With SCAN+rVV10, we obtain for orthorhombic Y2GaAu (space group Amm2, No. 38) (remark: doubtful: the cell and its end members may not have kept one structure) an excess enthalpy over a mechanical mixture of Cmcm YGa and Cmcm YAu of 10.90 meV per atom.